First-principles data

Within optB86b-vdW, a (010) slab of ordered Si0.25Ge0.75 (Imm2) (6.5 Å slab, dangling bonds saturated with H) is found to have an EA of 3.86 eV.